tetragonal Ag₂InBSe₄ in I4̄ | r²SCAN+D3(BJ) | formation energy -0.31 eV/atom
AgMg2AlSe4 in I-42m | PET-OMAD-S (machine-learned potential) | formation energy -0.89 eV/atom
tetragonal BeCu₂GeTe₄ in I4̄ | PBEsol+D3(BJ) (remark: doubtful: it includes the strain energy of another functional's geometry) | formation energy -0.02 eV/atom
monoclinic Sc₄NbTe₄ in C2/m | vdW-DF-cx (remark: doubtful: it includes the strain energy of another functional's geometry) | formation energy -0.87 eV/atom
hexagonal TaRh₃ in P6₃/mmc | LAK | formation energy -0.57 eV/atom
Zr2NbRh in P4/mmm | hybrid DFT (HSE06) (remark: doubtful: it includes the strain energy of another functional's geometry) | formation energy -0.46 eV/atom
orthorhombic ordered Ti₀.₇₅Hf₀.₂₅ in Amm2 | SCAN (remark: doubtful: it includes the strain energy of another functional's geometry) | formation energy 0.03 eV/atom
trigonal HfVTi₂S₈ in P3m1 | rVV10 | formation energy -1.36 eV/atom